DFT results

At the MS0 level, Pt3Pb3Se5Te in P3m1 (remark: doubtful: it includes the strain energy of another functional's geometry) shows a ΔHf of -0.19 eV atom⁻¹.